Computed values

NiSb/InP(001) interface | r2SCAN with HSE06 band edges (remark: this method failed a lab check: a barrier's change between two contacts on one III–V crystal; this method failed a lab check: a barrier's change between two nitrides or other such compounds on Si or Ge) | electron barrier 0.35 eV | hole barrier 0.99 eV
C2/c Cu₆Sn₅(100)/P4̄m2 AlInAs₂(100) [zincblende (110)] interface | r2SCAN+rVV10 with HSE06 band edges (remark: this method failed a lab check: a barrier's change between two metals on one substrate) | electron barrier 0.58 eV | hole barrier 0.82 eV